dysprosium aluminum silicide (Dy$_2$Al$_3$Si$_2$) in No. 12
functional: r2SCAN meta-GGA
electric field gradient V$_{zz}$ at Si: 2.01 ×10²¹ V/m²
Si quadrupolar asymmetry parameter η$_Q$: 0.61